Simulation summary

crystal & space group & theory & result \\
\hline
Au$_{3}$In$_{2}$Sb & #63 & HSE06 & theoretical VBM–CBM gap 0.0 eV \\
RaGa$_{2}$I$_{8}$ & #12 & r2SCAN+rVV10 & EFG V$_{zz}$ (Ra) -18.5 ×10²¹ V/m²; (V$_{xx}$ − V$_{yy}$)/V$_{zz}$ at the Ra site 0.08; EFG V$_{zz}$ (Ga) 1.70 ×10²¹ V/m²; (V$_{xx}$ − V$_{yy}$)/V$_{zz}$ at the Ga site 0.82; unsigned quadrupole coupling constant (QCC) of Ga 7.02 MHz; highest NQR transition frequency for Ga 3.89 MHz \\
Mg$_{2}$RhIn$_{2}$ & #72 & r2SCAN & EFG V$_{zz}$ (In) -12.9 ×10²¹ V/m²; (V$_{xx}$ − V$_{yy}$)/V$_{zz}$ at the In site 0.15; unsigned quadrupole coupling constant (QCC) of In 241 MHz; highest NQR transition frequency for In 40.1 MHz \\
LaScAg$_{2}$Sn$_{2}$ & #156 & r2SCAN & closest Ag–Sn contact distance 2.72 Å; closest Sc–Ag contact distance 2.98 Å; closest La–Sn contact distance 3.27 Å \\